Computed values

An O atom (bonded to 3 In at 2.06 to 2.12 Å) in In-Zn-O in the amorphous phase (In:Zn at. ratio 5:1) (undefected host, quenched structure no. 7) was studied in r²SCAN with semicore states (remark: such values missed their lab check; a learned potential made the glass), where its quadrupole coupling C_Q of ¹⁷O equals 5.30 MHz.
An O atom (bonded to 1 In, 1 Ga and 1 Zn at 1.88 to 2.04 Å) in amorphous In-Ga-Zn-O (In:Ga:Zn = 1:4:1) (undefected host, quenched structure no. 7) was studied in r²SCAN with semicore states (remark: such values missed their lab check; a learned potential made the glass), where its quadrupole coupling C_Q of ¹⁷O equals 4.30 MHz.